Simulation summary

YScCr2O8 [F222, no. 22] was studied in r2SCAN+U, where its me* along a equals 2.4 m_0, its b-axis electron effective mass equals 5.6 m_0 and its c-axis electron effective mass equals 6.0 m_0.
Within r2SCAN+rVV10, C10H14O3Se [P-1, no. 2] is found to have a conduction-band effective mass at 7° from [101] of 8.8 m_0, a conduction-band effective mass at 16° from [10−1] of 16 m_0 and an electron effective mass at 5° from the normal to the ac plane of 50 m_0.
C14H9MnO7 [P-1, no. 2] was studied in r2SCAN+rVV10, where its electron effective mass at 2° from the b axis equals 9.5 m_0.
Ca2HgAsP [Cmc21] was studied in DFT (r2SCAN), where its b-axis electron effective mass equals 0.15 m_0, its c-axis electron effective mass equals 0.22 m_0 and its me* along a equals 0.22 m_0.